First-principles data

According to r²SCAN, O-deficient site (V_O) with added F close to the a-HfO2/a-In3GaZn2O8 interface (6.4 Å from interface 1 on the amorphous In3GaZn2O8 side) (remark: one site in one model; shallow levels aren't counted) has a most stable charge state over the full EF range of the a-In3GaZn2O8 bandgap of 1 e.
At the r²SCAN level, O-deficient site (V_O) with added H close to the a-Al2O3/a-In3GaZn2O8 interface (1.3 Å from interface 1 on the amorphous Al2O3 side) (remark: one site in one model; shallow levels aren't counted; the passivant doesn't stay bonded at the defect; includes a wider rearrangement of the stack; its depth differs with its charge) shows a most stable charge state over the full EF range of the a-In3GaZn2O8 bandgap of 3 e.